DFT results

Formula, Space group, Functional, Density of states within about 0.2 eV of the Fermi energy [states/eV per atom]
Ru6Ge2Si, #174, DFT-LDA, 0.803